DFT results

Sc4InGaN2 in P-6m2, (11-20) surface, 4.8 Å film; PBEsol; WF 3.26 eV
tetragonal CaZn2GaAl in I-4m2, (100) face, slab thickness = 10.1 Å; EV93 (remark: doubtful); density of electronic states g(E) within roughly 0.2 eV on either side of the Fermi level 0.401 states/eV per atom
MnTa2F12, neutral F vacancy (site 6 of 6) in a sheet, 30-atom cell, from the pure elements; HSE06 (remark: doubtful: it includes the strain energy of another functional's geometry); defect formation energy 5.37 eV
orthorhombic Mg2ZnS2Se in Cmc2_1, (110) face, slab thickness = 12.0 Å; vdW-DF-cx (remark: doubtful: it includes the strain energy of another functional's geometry); specific surface energy 0.61 J/m2
monoclinic Mo3Al8 in C2/m; PBEsol+DMFT; largest long-lived d-shell local moment in the paramagnetic state 0.071 μB; largest unscreened (instantaneous) d-shell local moment 1.688 μB
orthorhombic ordered Sn0.25Si0.25Ge0.5 in Pmc2_1, Si_Ge (q = 0) center (site 2 of 2), 32-atom simulation cell, with respect to the elemental phases; r2SCAN; defect formation energy 0.13 eV
rhombohedral Fe2Co2Al in R-3m, (0001) face, slab thickness = 8.3 Å; TASK; magnetic moment per atom 1.70 Bohr magnetons per atom
Hf5Ti2C7 in P-1, B substituting for C (site 2 of 4), 1 in 14; PBEsol; density of electronic states g(E) within roughly 0.4 eV on either side of the Fermi level 0.175 states/eV per atom
VFe2Pt3, (110) slab, ~8 Å thick ({110} of the parent tetragonal lattice), outermost Fe replaced by Os; r2SCAN (remark: doubtful); density of electronic states g(E) within roughly 0.2 eV on either side of the Fermi level 0.778 states/eV per atom; spin polarization around the Fermi energy -0.72 %; maximum local spin moment 3.273 μB
monoclinic ordered HfS0.75Se1.25 in Pm, V_Se (q = 0) center (site 2 of 5), supercell size: 24 atoms; r2SCAN+D3(BJ) (remark: doubtful: the moment doesn't fit the electron count, so bands are partly filled on this k-mesh); net μ_spin per cell 1.751 μB; maximum local spin moment 0.254 μB
monoclinic Ti2Nb3N5 in C2/m; PET-MAD-S 1.6 (machine-learned potential); ΔHf -1.49 eV atom⁻¹
MgTiNi2Sb2 in I-42d; PBEsol; second-order elastic constant C13 69.39 GPa; second-order elastic constant C33 212.2 GPa; second-order elastic constant C44 71.26 GPa; Poisson's ratio νH in the Hill approximation 0.250
orthorhombic Sr2CaPd4Sb3 in C222, In_Pd center (site 2 of 3), 1 in every 12 substituted; r2SCAN; density of electronic states g(E) within roughly 0.4 eV on either side of the Fermi level 0.386 states/eV per atom
tetragonal Hf3FeRh2 in P4/mmm, (101) face, slab thickness = 11.9 Å; PBEsol; specific surface energy 2.37 J/m2
TaMnFeSn in F-43m, (110) surface, 6.4 Å film; PBEsol; maximum local spin moment 2.713 μB
hexagonal LuIr3B2 in P6/mmm, Sr_Lu center, 1 in every 6 substituted; HSE06; density of electronic states g(E) within roughly 0.4 eV on either side of the Fermi level 0.154 states/eV per atom
hexagonal Zr3PtPd2Zn3 in P-62m; MGGAC; calculated Eg 0.00 eV
hexagonal NaFeH3 in P6_3/mmc; PET-OMat-S (machine-learned potential); bulk modulus K 33 GPa
Al2BP2As in I-4m2; HSE06@PBE; calculated Eg 1.51 eV
GeSi5 in P2, neutral Ge vacancy, 48-atom cell; r2SCAN; calculated gap between the highest occupied and lowest unoccupied levels 0.000 eV
InAl4As3Sb2 in Cm, neutral In-on-As antisite (site 2 of 3), 30-atom cell; HSE06 (remark: doubtful); calculated largest Eg near the Fermi energy 0.793 eV; net μ_spin per cell 0.500 μB; maximum local spin moment 0.087 μB
orthorhombic InGaS2Se in Cmc2_1; rVV10; bulk modulus K 38 GPa
tetragonal AuAg2GeSe4 in I-4, Li_Ag center (site 2 of 2), 1 in every 8 substituted; r2SCAN; density of electronic states g(E) within roughly 0.4 eV on either side of the Fermi level 0.496 states/eV per atom
CsIn3 in F222, Ga substituting for In (6-fold site), 1 in 18; r2SCAN; lattice parameter a 10.01 Å; lattice parameter b 10.03 Å; c-axis lattice parameter 16.89 Å; average distance from the impurity site to the 6 nearest atoms 2.963 Å; relative change in mean atomic volume -1.332 %